DFT results

Pt(MeCp)Me3 adsorbed on Si0.5Ge0.5(100)-(2×1), with one H on each dimer atom, coverage 0.82 per nm², intact by r2SCAN+rVV10 (remark: not checked against measurements; one random arrangement of the alloy) -> binding energy to the surface (negative if bound) -0.53 eV